Crystal & Symmetry & Case & Method & Result \\
\hline
Sn$_3$SeS$_5$ & R3, no. 146 & - & DFT-LDA & lowest optical-branch frequency at the BZ center (negative for an imaginary mode) 71.59 cm⁻¹ \\
PdAuZn & Cm & -2.25% biaxial strain in the (001) plane, other dimensions held & PET-OMat-S (machine-learned potential) & lowest optical-branch frequency at the BZ center (negative for an imaginary mode) 74.65 cm⁻¹ \\
PdNiIn2 & Fm-3m & - & GGA-PBEsol & lowest optical-branch frequency at the BZ center (negative for an imaginary mode) 98.87 cm⁻¹; e-ph coupling constant 0.508; 300 K electron mean free path 9.435 nm \\
Mg$_2$CdHgTe$_4$ & P3m1, no. 156 & under biaxial strain of +2% in the (0001) plane, other dimensions fixed & SevenNet-l3i5+D3(BJ) (machine-learned potential) & lowest optical-branch frequency at the BZ center (negative for an imaginary mode) 20.33 cm⁻¹ \\
AlVO4 & C2/m & - & PET-MAD-S 1.6 (machine-learned potential) & lowest optical-branch frequency at the BZ center (negative for an imaginary mode) 135.7 cm⁻¹; average lattice thermal conductivity at 300 K 14.28 W/(m K); mean κ$_{lat}$ of the monoisotopic crystal at T = 300 K 14.29 W/(m K) \\
Zr$_3$CuAu$_2$Ga$_3$Sn$_3$ & P$\bar{1}$, no. 2 & - & PET-MAD-S 1.6 (machine-learned potential) & lowest optical-branch frequency at the BZ center (negative for an imaginary mode) 32.77 cm⁻¹ \\
AlGa3P4 & P3m1 & +1.8% shear strain between [0001] and [1-100] & HSE & lowest optical-branch frequency at the BZ center (negative for an imaginary mode) 67.34 cm⁻¹ \\
MnAgGa & P63/mmc & on the lattice of MnCuGa & GGA-PBEsol & lowest optical-branch frequency at the BZ center (negative for an imaginary mode) -48.22 cm⁻¹ \\
Pb$_2$Sn$_2$SeTe$_3$ & R3m, no. 160 & -0.5% (0001) biaxial strain & r²SCAN & lowest optical-branch frequency at the BZ center (negative for an imaginary mode) 16.65 cm⁻¹ \\
Nb$_5$Al$_3$ & Cmmm, no. 65 & - & HISS & lowest optical-branch frequency at the BZ center (negative for an imaginary mode) 129.1 cm⁻¹ \\
Ga$_2$Al$_2$AsSb$_3$ & Cm, no. 8 & cell parameters taken from Ga$_2$Al$_2$PSb$_3$ & r²SCAN & lowest optical-branch frequency at the BZ center (negative for an imaginary mode) 49.08 cm⁻¹ \\
In$_4$P$_3$Sb & Amm2, no. 38 & - & optPBE-vdW & lowest optical-branch frequency at the BZ center (negative for an imaginary mode) 30.30 cm⁻¹ \\
MgHgZn2Te4 & P3m1 & -3% biaxial strain in the (0001) plane & GGA-PBEsol & lowest optical-branch frequency at the BZ center (negative for an imaginary mode) 22.18 cm⁻¹ \\
Pb$_5$S$_3$Se$_2$ & R$\bar{3}$m, no. 166 & uniaxial [0001] strain of -1.5% & SevenNet-l3i5 (machine-learned potential) & lowest optical-branch frequency at the BZ center (negative for an imaginary mode) 20.00 cm⁻¹ \\
Ru$_2$Cu$_2$Zn$_3$Cd & Fmmm, no. 69 & under biaxial strain of +2% in the (001) plane, other dimensions fixed & r²SCAN & lowest optical-branch frequency at the BZ center (negative for an imaginary mode) 54.88 cm⁻¹ \\
TaTi$_4$C$_5$ & I4/m, no. 87 & - & GGA-PBEsol & lowest optical-branch frequency at the BZ center (negative for an imaginary mode) 213.2 cm⁻¹; basal-plane resistivity due to electron-phonon scattering at 300 K 13.68 μΩ cm; c-axis resistivity due to electron-phonon scattering at 300 K 14.13 μΩ cm; e-ph coupling constant 0.337; 300 K electron mean free path 10.61 nm \\
RuSi$_2$ & I4/mcm, no. 140 & cell parameters taken from CoSi$_2$ & HSE & lowest optical-branch frequency at the BZ center (negative for an imaginary mode) -113.7 cm⁻¹ \\
1T-NbSe2 & P-3m1 & at 2 GPa & r²SCAN+D3(BJ) & lowest optical-branch frequency at the BZ center (negative for an imaginary mode) 156.9 cm⁻¹ \\
Y$_2$ZrN$_3$ & P$\bar{3}$m1, no. 164 & under an applied pressure of 4 GPa & HSE12s & lowest optical-branch frequency at the BZ center (negative for an imaginary mode) 141.7 cm⁻¹ \\
TiCu$_4$Al$_3$ & P4/mmm, no. 123 & - & HSE & lowest optical-branch frequency at the BZ center (negative for an imaginary mode) 100.0 cm⁻¹ \\
IrSbP & P2$_1$/c, no. 14 & -1.5% (001) biaxial strain & r²SCAN & lowest optical-branch frequency at the BZ center (negative for an imaginary mode) 102.7 cm⁻¹ \\
CoSnCl$_5$F & P1, no. 1 & under an applied pressure of 1 GPa & HSE & lowest optical-branch frequency at the BZ center (negative for an imaginary mode) 84.64 cm⁻¹ \\
PbMgSSe & P6$_3$mc, no. 186 & under an applied pressure of 1 GPa & rVV10 & lowest optical-branch frequency at the BZ center (negative for an imaginary mode) 16.22 cm⁻¹ \\
Hf$_2$VTiN$_4$ & Pmm2, no. 25 & - & GGA-PBEsol & lowest optical-branch frequency at the BZ center (negative for an imaginary mode) 124.4 cm⁻¹ \\